First-principles data

## YAlCl [P-3m1]
r2SCAN+rVV10 results
energy barrier for interlayer sliding: 2.38 meV Å⁻²
interlayer sliding barrier (at the harder gap if there are two): 2.38 meV Å⁻²

## YGeBr [P-3m1]
r2SCAN+D4 results
energy barrier for interlayer sliding: 0.97 meV Å⁻²
interlayer sliding barrier (at the harder gap if there are two): 0.97 meV Å⁻²